Computed values

Calculations on In-deficient site (V_In) with 3 H added, close to the a-HfO₂/a-In₂O₃ interface (a-In₂O₃ side of interface 1, d = 3.0 Å) with hybrid DFT (HSE06) (remark: one site in one model) yield a M_tot (spin) for charge state +1 of 1 Bohr magnetons and a highest Hirshfeld atomic spin density, on O, q = +1 of 0.62 Bohr magnetons.